DFT results

YSc₄Ni₅ in P4/mmm by r2SCAN → resistivity times mean free path along worst axis 25.8 ×10⁻¹⁶ Ω m²
LaNi3Sn2 in P-62m by r2SCAN → reflectance (450 nm) 43 %, reflectance (550 nm) 48 %, reflectance (633 nm) 52 %, reflectance (650 nm) 53 %